First-principles data

bare 2×2 adatom–rest-atom reconstructed (111) face of Si, surface Si atom (bonded to 2 Si, and to 2 O of the adsorbate; 0.4 Å above the adsorbate-free surface's top heavy atom) beside reacted acetylacetone (enol) (split into C5H7O2 (on Si) and H (on Si)), at a coverage of 0.65/nm² | HSE06 ΔSCF on r2SCAN+rVV10 geometries (remark: the real surface's full reconstruction is left out; other products may be lower) | Si 2p3/2 binding energy (referenced to the vacuum level of the adsorbate-free surface, calibrated to one measured line): 106.32 eV | Si 2p3/2 CLS relative to the substrate component: 2.22 eV